Computed values

monoclinic BiRbSb [C2/m, No. 12]; HSE06; calculated band gap 0.36 eV
Cr5O12Cl3 [R3]; r²SCAN+rVV10; calculated band gap 1.00 eV